Task: estimate the optB88-vdW//r²SCAN+rVV10 result for the reaction Ru(tmm)(CO)3 → Ru(tmm)(CO)2* + CO* (Ru(tmm)(CO)3 = tricarbonyl(trimethylenemethane)ruthenium) at a full inhibitor layer of butyl(dimethylamino)dimethylsilane (bound by SiMe2(nBu)(NMe2) → SiC8H20N* + ½ H2; 1.3 per nm²) on bare Cu(111) (1.48 nm² cell) (remark: not checked against measurements; the inhibitors move aside, over an unknown barrier).
Answer: reaction energy before product desorption, relative to the separated reactants -0.64 eV

Q: What does rev-vdW-DF2//r²SCAN+rVV10 give for H2 adsorbed on a full inhibitor layer of 1-hexyne (bound by BuCCH → C6H9* + ½ H2; 6.3 per nm²) on clean Ru(0001) (surface cell area 1.57 nm²) (remark: r2SCAN+rVV10 missed its lab check on layers' densities and losses)?
A: The energy of molecular adsorption, with negative values meaning bound is -0.05 eV.

Task: estimate the r²SCAN+rVV10 result for the reaction O-[C3H9Si]* + Hf(OiPr)4 → O-Hf(OiPr)3* + [C3H9Si]OiPr (Hf(OiPr)4 = tetraisopropoxohafnium) at a full inhibitor layer of (dimethylamino)trimethylsilane (bound by SiMe3(NMe2) + H* → SiC3H9* + C2H7N; 2.5 per nm²), less one molecule per cell, on amorphous HfO₂ surface with an OH density of 6.7 nm⁻² (surface cell area 1.19 nm²) (remark: not checked against measurements; one patch of a glass that a learned potential made).
Answer: reaction energy before product desorption, relative to the separated reactants -1.96 eV and net reaction energy with reactants and products at infinite separation -1.20 eV

Q: What does transition-state theory on rev-vdW-DF2//r²SCAN+rVV10 give for the reaction [C5H15N2Si]* + Hf(NMe2)4 → NMe2* + [C5H15N2Si]Hf(NMe2)3* (Hf(NMe2)4 = tetrakis(dimethylamido)hafnium) at a full inhibitor layer of tris(dimethylamino)(methyl)silane (bound by SiMe(NMe2)3 → SiC5H15N2* + C2H6N*; 1.3 per nm²) on clean W(110) (1.48 nm² surface unit cell, gas-phase pressure of 10 Pa) (remark: not checked against measurements; from a constrained structure, not a true saddle; the final products' energy is unknown; with estimated vibrations)?
A: The base-10 logarithm of the per-site net rate in s⁻¹ at 150 °C, assuming no competing reactions is -42.6, the base-10 logarithm of the per-site net rate in s⁻¹ at 250 °C, assuming no competing reactions is -35.8 and the base-10 logarithm of the per-site net rate in s⁻¹ at 350 °C, assuming no competing reactions is -31.1.

Q: What does r²SCAN+rVV10 give for the reaction O-H* + AlHMe2 → O-AlHMe* + CH4 (AlHMe2 = hydridodimethylaluminium) on amorphous SiO₂ surface with an OH density of 4.1 nm⁻² (surface cell area 1.45 nm²) (remark: not checked against measurements; one patch of a glass that a learned potential made; the gaseous product is hardly bound there; the slab has a lower form)?
A: The reaction energy before product desorption, relative to the separated reactants is -2.14 eV.

Q: What does optB88-vdW//r²SCAN+rVV10 give for the reaction RuCpEt(CO)2 → Ru(C5H5)(CO)2* + Et* (RuCpEt(CO)2 = dicarbonyl(cyclopentadienyl)(ethyl)ruthenium) at a full inhibitor layer of acetylacetone (enol) (bound by Hacac → C5H7O2* + ½ H2; 3.4 per nm²), less one molecule per cell, on TiN (100), bare (surface cell area 1.78 nm²) (remark: not checked against measurements; its electronic state is in doubt)?
A: The TS energy relative to separated reactants is 0.50 eV, the ΔE‡ (from the adsorbed state) is 1.11 eV and the ΔE‡ shift of the TS level by the inhibitor (inhibited − uninhibited, best site on each) is 0.80 eV.

Task: estimate the transition-state theory on rev-vdW-DF2//r²SCAN+rVV10 result for the reaction [C5H13O2Si]* + Ru(tmm)(CO)3 → [C5H13O2Si]Ru(tmm)(CO)2* + CO (Ru(tmm)(CO)3 = tricarbonyl(trimethylenemethane)ruthenium) at a full inhibitor layer of trimethoxy(propyl)silane (bound by Si(nPr)(OMe)3 → SiC5H13O2* + CH2O* + ½ H2; 2.0 per nm²) on clean Mo(110) (1.54 nm² surface unit cell, gas-phase pressure of 10 Pa) (remark: not checked against measurements; from a constrained structure, not a true saddle; with estimated vibrations).
Answer: log10 of the rate constant from the adsorbed state in s⁻¹ at 250 °C -8.1

Task: estimate the transition-state theory on rev-vdW-DF2//r²SCAN+rVV10 (no better than guessing on published processes) result for the initial uptake of HfCl4 with no inhibitor on 2×1 reconstruction of Ge(100) saturated with one H per dimer atom, compared against amorphous SiO₂ carrying 4.1 OH per nm² (precursor pressure of 10 Pa) (remark: this method missed its lab check on sticking probabilities; first steps on ideal surfaces, not a film's selectivity; one patch of a glass that a learned potential made; the limits are for a further step that takes 1 s or no time; the slab has a lower form; this approach missed its lab check on selectivity).
Answer: log10(uptake rate on H-terminated Ge / uptake rate on SiO₂) at 150 °C (lower bound) -15.2, log10(uptake rate on H-terminated Ge / uptake rate on SiO₂) at 250 °C (lower bound) -12.5, log10(uptake rate on H-terminated Ge / uptake rate on SiO₂) at 350 °C (lower bound) -10.4, upper bound of log₁₀ of the uptake rate on hydrogen-terminated germanium relative to SiO₂ at 150 °C -12.5, upper bound of log₁₀ of the uptake rate on hydrogen-terminated germanium relative to SiO₂ at 250 °C -10.5 and upper bound of log₁₀ of the uptake rate on hydrogen-terminated germanium relative to SiO₂ at 350 °C -8.8